Simulation summary

Compound  System  Theory  Remark  Result
amorphous 4:2:3 indium-gallium-zinc oxide  O atom (bonded to 3 In and 1 Zn; 3.51 Å from the defect) at an O vacancy (charge +2; the missing O was bonded to 3 In and 1 Ga; nearest metals In at 2.0 Å, In at 2.4 Å, In at 2.7 Å, Ga at 2.9 Å and In at 3.2 Å)  LAK on r2SCAN geometries  such values missed their lab check; a learned potential made the glass  C_Q(¹⁷O) -1.52 MHz
amorphous indium-zinc oxide (5:1 In:Zn)  O atom (bonded to 4 In at 2.16 to 2.34 Å), quenched structure 1, no defects  HSE06 on r2SCAN geometries  such values missed their lab check; a learned potential made the glass  C_Q(¹⁷O) 1.07 MHz
amorphous 1:1:2 indium-gallium-zinc oxide  O atom (bonded to 2 In and 2 Zn at 2.01 to 2.37 Å), quenched structure 2, no defects  LAK on r2SCAN geometries  such values missed their lab check; a learned potential made the glass  C_Q(¹⁷O) -2.71 MHz
low-density non-crystalline InGaZnO4 (mass density 5.24 g/cm³)  O atom (bonded to 2 In and 2 Zn at 1.95 to 2.18 Å), quenched structure 6, no defects  r2SCAN  such values missed their lab check; a learned potential made the glass  C_Q(¹⁷O) 2.86 MHz; electric field gradient asymmetry parameter 0.76